ordered In0.8Ga0.2As0.2Sb0.8 (100) in No. 44, thickness t = 9.0 Å; DFT (LDA); CBM depth below vacuum 4.22 eV
BaCdS2 in Pnma, (001) surface, 13.8 Å film; HISS; CBM depth below vacuum 3.36 eV
ordered MoS1.5Te0.5 in No. 12, 2D sheet, 2-layer stack; rVV10; CBM depth below vacuum 4.97 eV
In5GaSe3S3 in No. 8, 2D sheet, 1L; r2SCAN+D3(BJ); CBM depth below vacuum 4.28 eV
K2MgGeSe4 in I-42m, (001) surface, 10.0 Å film; DFT-HSE06; CBM depth below vacuum 4.49 eV
α-Fe2O3 (11-20) in No. 167, thickness t = 9.4 Å; DFT-HSE06; CBM depth below vacuum 5.62 eV [measured: Fe2O3 (α, R-3c): electron affinity = 4.5 eV]
BeGeN2 (010) in No. 33, thickness t = 8.9 Å; DFT-r2SCAN; CBM depth below vacuum 3.35 eV
Fr2TlRhF6 in Fm-3m, (110) surface, 9.8 Å film; DFT-PBEsol; CBM depth below vacuum 3.51 eV
Te2As2S in No. 166, 2D sheet, 1L; MS-PBEl; CBM depth below vacuum 3.85 eV
Hf3N4 (001) in No. 12, thickness t = 5.4 Å; DFT-r2SCAN; CBM depth below vacuum 2.94 eV
BeSiSb2 in I-42d, (110) surface, 12.3 Å film; DFT-HSE06; CBM depth below vacuum 4.51 eV
LaAt3 in No. 63, 2D sheet, 1L; r2SCAN+D3(BJ); CBM depth below vacuum 3.56 eV
YInSnBr6 (11-20) in No. 149, thickness t = 14.8 Å; DFT (LDA); CBM depth below vacuum 3.38 eV
KSmF4 (001) in No. 62, thickness t = 15.3 Å; HSEsol; CBM depth below vacuum 2.41 eV
CaZnSn (001) in No. 62, thickness t = 4.0 Å; DFT-HSE06; CBM depth below vacuum 2.22 eV
SrIrGaO6 (11-20) in No. 149, thickness t = 5.1 Å; DFT-HSE06 (remark: doubtful: this k-mesh is coarse for a metal); CBM depth below vacuum 5.01 eV